Simulation summary

Formula, Symmetry, Functional, "ħω_p (intraband, unscreened) [eV]", Lowest principal unscreened plasma frequency [eV], Position of the lowest plasmon resonance [eV], Localized surface plasmon resonance quality factor −ε1/ε2 at 633 nm, Solar absorptance at zero transmittance [%], Luminous transmittance of a 10 nm thick film [%]
Nb12PtIn3, Pmmm, r2SCAN, 2.69, 2.10, 18.90, 0.19, 35, 16